First-principles data

Within DFT (r2SCAN), Sn2GeSi (P-3m1) is found to have a length of lattice vector a of 4.251 Å and a c lattice constant of 14.31 Å.